DFT results

crystal	symmetry	case	functional	remark	result
cubic CuAlGe	F4̄3m, no. 216	neutral Cu antisite on the Al site (CuAl), pure-element reservoirs, 24-atom supercell	r²SCAN	-	formation energy E_f 0.47 eV
monoclinic ordered In₀.₂₅Ga₀.₇₅As	Pm, no. 6	neutral vacant As site (VAs) (site 3 of 4), pure-element reservoirs, 32-atom supercell	HSE06	doubtful: it includes the strain energy of another functional's geometry	formation energy E_f 3.10 eV
TiAg	-	slab model of the (101) surface, slab thickness of about 14 Å	PBEsol	-	unit-cell edge length a 2.867 Å; unit-cell edge length b 8.572 Å; average nearest-neighbor distance 2.792 Å; out-of-plane distance between the outermost atoms 12.76 Å
monoclinic KFeSSe	P2, no. 3	neutral vacant Fe site (VFe) (site 2 of 2), 48 atoms/cell	HSE06	-	calculated largest spacing between adjacent energy levels near the Fermi level 1.254 eV; calculated energy gap between occupied and unoccupied states 0.369 eV; total spin magnetic moment of the cell 4 μ_B; maximum atom-resolved spin moment 3.665 μ_B
monoclinic ordered PbS₀.₆₂₅Se₀.₃₇₅	Pm, no. 6	neutral vacant Se site (VSe) (site 3 of 3), 32 atoms/cell	r²SCAN	-	average outward displacement of the defect's nearest neighbors -0.130 Å; greatest distance moved by any host atom 0.324 Å
Ba2Pd4AuGe3	P-4m2	-	LDA	-	DOS within ~0.4 eV of EF 0.545 states/eV per atom
pyrite-type PbO₂(110)	-	3.8 Å thick film	HSE12s	-	ionization energy 8.55 eV
BaMgZn2Ga2	P-3m1	-	mBEEF	-	DOS within ~0.4 eV of EF 0.444 states/eV per atom